DFT results

With PBEsol, we obtain for Sc4InGaN6 (Pm) (remark: doubtful) a static dielectric constant ε0 of 56.8.
With PBE+SOC, we obtain for an isolated sheet of thallium gallium telluride TlGaTe₂ a theoretical Eg^dir of 0.509 eV.
Calculations on TaWRu₃Co₃ intermetallic (P4mm, no. 99) (+1.5% biaxial strain in the (001) plane, other dimensions held) with PBEsol+SOC yield an average DOS within approximately ±0.2 eV of the Fermi level of 0.951 states/eV per atom.
With PBEsol, we obtain for Ni₃PtGe₂Si₂ (Pm, no. 6) a distance from nickel to the closest atom in its first coordination shell of 2.292 Å and a distance from Ni to its farthest first-shell neighbor of 2.799 Å.
Calculations on TaWRu2 (Pmmm) with AM05 yield an average DOS within approximately ±0.2 eV of the Fermi level of 1.054 states/eV per atom and an average Fermi velocity of 4.264 10⁵ m/s.
Calculations on ordered Ba₀.₅Sr₀.₅TiO₃ (Cm, no. 8) (-1% biaxial strain in the (001) plane) with rigid-ion Morse (force field) (remark: doubtful) yield an E(ε) − E(0) of 1.811 meV/atom and a half-trace of the in-plane stress tensor (compression negative) of -2.404 GPa.
Calculations on the strontium zirconium niobium oxide Sr₂ZrNbO₆ (P4/mmm, no. 123) with PBE yield a ΔEf of -3.05 eV/atom.
Calculations on Ge₂N₂O (Cmc2₁, no. 36) (+1.5% biaxial strain in the (001) plane) with PBE (remark: doubtful) yield a harmonic average of the effective mass of holes over crystal directions of 1.674 m0.